Within HSE06, CrGe₂F₆ (P1̄) is found to have a magnetization M of 0.44 μB per atom.
Within r2SCAN, the FeScSi(100) surface (P4/nmm) (t_film = 11.7 Å) (remark: doubtful) is found to have a magnetization M of 0.17 μB per atom.
Within HISS, Co₃CsO₆ (C2/m) is found to have a magnetization M of 0.20 μB per atom.
Within PBEsol+SOC, Al₃Fe₈ (R3̄m) is found to have a magnetization M of 1.45 μB per atom.
Within r2SCAN, PtCo₆Rh (P4/mmm) is found to have a magnetization M of 1.61 μB per atom.
Within r2SCAN, the NiCu₂O₃(010) surface (Pmmn) (t_film = 4.7 Å) (remark: not the ground state; doubtful) is found to have a magnetization M of 0.41 μB per atom.
Within HISS, the (010) surface of CuGeO3 (P21/c) (13.5 Å film) is found to have a magnetization M of 0.20 μB per atom.
Within PBEsol, a thin film exposing the (001) face of PtBa₄P (roughly 10 angstroms thick, using the ordered phase's crystallographic axes, outermost platinum atoms replaced by rhodium) is found to have a magnetization M of 0.10 μB per atom.
Within HSE06, the double perovskite NbHoBa₂O₆(110) surface (t_film = 8.9 Å) is found to have a magnetization M of 0.40 μB per atom.
the AlFeLa₂O₆(100) surface (I4/m) (t_film = 5.4 Å) was studied in HSE06 (remark: not the ground state), where its magnetization M equals 0.50 μB per atom.
the AlCoIr₂(112̄0) surface (P3m1) (t_film = 8.1 Å) was studied in mBEEF, where its magnetization M equals 0.41 μB per atom.
Within HSE06, the Fe₄ScSi₂(001) surface (P4₂/mnm) (t_film = 9.3 Å) is found to have a magnetization M of 1.55 μB per atom.
Within TM, the CuCd₂P₂O₈(001) surface (P1̄) (t_film = 19.5 Å) is found to have a magnetization M of 0.08 μB per atom.
MnS₆F₂ (C2/m) was studied in r2SCAN+D3(BJ) (remark: not the ground state), where its magnetization M equals 0.56 μB per atom.
Within r2SCAN, the (100) surface of FePt2Ni8 (C2/m) (12.3 Å film) is found to have a magnetization M of 0.93 μB per atom.
Within PBEsol, the (100) surface of VMoTaO6 (P-421m) (4.8 Å film) is found to have a magnetization M of 0.02 μB per atom.